1. a-InGaZnO<sub>4</sub> at a low density of 5.24 g/cm³, Zn atom (bonded to 4 O; 3.79 Å from the defect) at an O vacancy holding one H (charge +1; as H on metal; the missing O was bonded to 1 In, 2 Ga and 1 Zn; nearest metals Ga at 2.0 Å, Ga at 2.0 Å, Zn at 2.1 Å, In at 2.4 Å and Zn at 3.7 Å): LAK on r2SCAN geometries (remark: such values missed their lab check; a learned potential made the glass; the structure isn't a minimum in HSE06) quadrupole coupling C_Q of ⁶⁷Zn 27.7 MHz